| formula | space group | case | functional | remark | ΔE_sub [eV] |
|---|---|---|---|---|---|
| MgPb4S2Se3 | Cm | Sb substituting for Pb (site 4 of 4), 1 in 12 | HSE06 hybrid DFT | - | 1.68 |
| Sc5Si3 | P63/mcm | Pb substituting for Si, 1 in 12 | r2SCAN+rVV10+SOC | doubtful: it includes the strain energy of another functional's geometry | 0.78 |
| CuBS2 | I-42d | Co substituting for Cu, 1 in 8 | TM | doubtful: it includes the strain energy of another functional's geometry | 0.71 |
| PtHfSi | No. 62 | Fe_Si center, 1 out of 8 | DFT (PBEsol) | doubtful | 2.40 |